First-principles data

Calculations on the (110) surface of K2Li2SnTe4 [Fmm2] (17.3 Å film) with DFT (PBEsol) yield a surface energy σ of 0.24 J/m^2. With DFT (PBEsol), we obtain for the (110) surface of BaLa₈Ir₄ [C2/m] (12.3 Å slab) a surface energy σ of 0.91 J/m^2. Calculations on the (100) surface of WAlO₄ [Cmmm] (15.9 Å slab) with SCAN+rVV10 (remark: doubtful: it includes the strain energy of another functional's geometry) yield a surface energy σ of 2.76 J/m^2. Calculations on the (100) surface of Au5Ag2Cu [I4/mmm] (8.0 Å film) with HSE06 hybrid DFT (remark: doubtful: it includes the strain energy of another functional's geometry) yield a surface energy σ of 1.00 J/m^2. With LDA+SOC, we obtain for the (112̄0) surface of CaAg₂S₂ [P3̄m1] (6.2 Å slab) a surface energy σ of 0.82 J/m^2. With r2SCAN meta-GGA, we obtain for the (100) surface of Ta3Mo5 [I4/mmm] (11.2 Å film) a surface energy σ of 2.98 J/m^2. Calculations on the (010) surface of La₃NTeSe [P2₁/m] (6.3 Å slab) with SCAN+rVV10 (remark: doubtful: it includes the strain energy of another functional's geometry) yield a surface energy σ of 0.95 J/m^2. With DFT (PBEsol), we obtain for the (10-10) surface of La3ZnAl3Si2 [P-62m] (18.7 Å film) a surface energy σ of 1.14 J/m^2. With r2SCAN+rVV10, we obtain for the (010) surface of LaCoC₂ [Cc] (5.4 Å slab) a surface energy σ of 1.56 J/m^2. With vdW-DF-C09, we obtain for the (100) surface of Y₂RuF₂ [I4/mmm] (7.0 Å slab) (remark: doubtful: it includes the strain energy of another functional's geometry) a surface energy σ of 1.54 J/m^2. With DFT (PBEsol), we obtain for the (110) surface of Mg₂AuSn [P4/mmm] (13.8 Å slab) a surface energy σ of 0.78 J/m^2. Calculations on the (101̄0) surface of La₂Pd₆Al [P3̄m1] (9.9 Å slab) with DFT (PBEsol) yield a surface energy σ of 1.44 J/m^2. Calculations on the (101̄0) surface of rhombohedral barium bismuthate (7.1 Å slab) with AM05 (remark: doubtful: it includes the strain energy of another functional's geometry) yield a surface energy σ of 0.75 J/m^2. With r2SCAN+SOC, we obtain for the (001) surface of K₂TeBr₄I₂ [C2/m] (6.4 Å slab) (remark: doubtful: it includes the strain energy of another functional's geometry) a surface energy σ of 0.06 J/m^2. With HSE12s, we obtain for the (11-20) surface of Sc3Zn2Ga [P-3m1] (7.0 Å film) (remark: doubtful: it includes the strain energy of another functional's geometry) a surface energy σ of 1.41 J/m^2. Calculations on the (112̄0) surface of CoCuSn₄ [R3̄m] (4.4 Å slab) with SOGGA (remark: doubtful: it includes the strain energy of another functional's geometry) yield a surface energy σ of 0.92 J/m^2. With DFT (PBEsol), we obtain for the (010) surface of CdZn₂Te₃ [Imm2] (13.2 Å slab) a surface energy σ of 0.32 J/m^2. Calculations on the (100) surface of Cd₅HgTe₆ [C2] (6.9 Å slab) with DFT (PBEsol) yield a surface energy σ of 0.30 J/m^2. With r2SCAN meta-GGA, we obtain for the (100) surface of PdCrO₄ [Cmmm] (9.4 Å slab) a surface energy σ of 1.19 J/m^2. With r2SCAN meta-GGA, we obtain for the (100) surface of V₅Ru₂ [C2/m] (9.3 Å slab) a surface energy σ of 3.37 J/m^2. Calculations on the (110) surface of Co₃CuAl₄ [P4/mmm] (6.0 Å slab) with DFT-LDA (remark: doubtful: it includes the strain energy of another functional's geometry) yield a surface energy σ of 2.28 J/m^2. With r2SCAN meta-GGA, we obtain for the (100) surface of CaMgIn [P4/nmm] (17.8 Å slab) a surface energy σ of 0.80 J/m^2. Calculations on the (110) surface of NiTaO4 [I41md] (4.6 Å film) with DFT (PBEsol) yield a surface energy σ of 0.97 J/m^2. With r2SCAN meta-GGA, we obtain for the (11-20) surface of PdFeTe2 [P-3m1] (8.0 Å film) a surface energy σ of 0.35 J/m^2. With rSCAN, we obtain for the (110) surface of Cu₂ZnGeS₂Se₂ [Pmn2₁] (10.0 Å slab) (remark: doubtful: it includes the strain energy of another functional's geometry) a surface energy σ of 0.30 J/m^2. Calculations on the (100) surface of Nb2MnSi2 [P4/mbm] (9.5 Å film) with MACE-MPA-0 (machine-learned potential) (remark: not the ground state) yield a surface energy σ of 2.11 J/m^2. With DFT (PBEsol), we obtain for the (112̄0) surface of BeHgS₂ [R3m] (9.3 Å slab) a surface energy σ of 0.16 J/m^2. With DFT (PBEsol), we obtain for the (112̄0) surface of copper aluminum diselenide [R3m] (11.9 Å slab) a surface energy σ of 0.27 J/m^2. With HISS+SOC, we obtain for the (112̄0) surface of InGa₃P₃Sb [P3m1] (10.1 Å slab) (remark: doubtful: it includes the strain energy of another functional's geometry) a surface energy σ of 0.56 J/m^2. Calculations on the (001) surface of K₂MgH₃F [Immm] (13.3 Å slab) with HISS (remark: doubtful: it includes the strain energy of another functional's geometry) yield a surface energy σ of 0.13 J/m^2. With MACE-MPA-0 (machine-learned potential), we obtain for the (010) surface of Sr₂SnO₂S₂ [C2/m] (5.7 Å slab) a surface energy σ of 0.82 J/m^2. With r2SCAN+D3(BJ)-ATM, we obtain for the (010) surface of Cd₂HgSe₂Te [Cm] (11.0 Å slab) a surface energy σ of 0.35 J/m^2.